{"formula": "W3MoMn8", "sg": "P3m1, No. 156", "xc": "MACE-MPA-0 (machine-learned potential)", "remark": "without LO-TO splitting", "highest-frequency Γ mode without LO–TO splitting [1/cm]": 276}
{"formula": "CoPtNi2Si4", "sg": "I4mm, No. 107", "xc": "MACE-MPA-0 (machine-learned potential)", "average volume per atom [Å³ per atom]": 12.4}